Compound  System  Theory  Remark  net Ni deposition per ALD cycle at 300 °C [atoms/nm²]  net Si deposition per ALD cycle at 300 °C [atoms/nm²]  net Ni deposition per ALD cycle at 400 °C [atoms/nm²]  net Si deposition per ALD cycle at 400 °C [atoms/nm²]
thermal atomic layer deposition of NiSi on the Ni/Si-terminated NiSi(010) surface (axes b < a < c) using Ni(CH2CHCH2)2, followed by SiHCl3 and then H2  doses: 10 Pa for 2 s then 100 Pa for 10 s then 100 Pa for 10 s, with 5 s purges  a mean-field microkinetic model on rev-vdW-DF2 (worse than guessing on published processes)  this model missed its lab check; growth from the precursor alone may be false; the precursor already loosens a ligand as it lands; the model has no sink for the precursor's carbon, so any that stays limits growth; saturation is unsure, as dense layers rebuild the surface; unlimited, CVD-like growth from an endless supply of gas, off the film's composition, with solid C favoured  330  0.72  12000  2.1